Simulation summary

formula  case  functional  remark  O 1s XPS BE shift variability between sites (1 SD, n = 24) [eV]
amorphous oxide with a metal composition of In:Ga:Zn = 1:3:6  O atom (of those within 4 Å) whose 1s level changes most at an O vacancy holding one H (charge +1)  LAK ΔSCF on r2SCAN geometries  not checked against measurements; a learned potential made the glass; some sites include a lasting rearrangement of the glass  0.41